Calculated properties

C<sub>7</sub>H<sub>4</sub>BClF<sub>3</sub>KO in P2<sub>1</sub>/c, monoclinic by r2SCAN+rVV10 → formation energy from the elements -0.9 eV per atom
ZrTi2As in Cmcm by r2SCAN → ε<sub>2</sub>^inter(3 eV) 16, ε<sub>2</sub>^inter(5 eV) 9.0
Ga3 Ge2 Pt1 Sr3 in P-62m, hexagonal by r2SCAN → DOS at the Fermi level 0.36 per eV per atom
Y2Cu(SO4)2(TeO3)2 in P-1 by r2SCAN → electron effective mass at 16° from the normal to the bc plane 38 m_e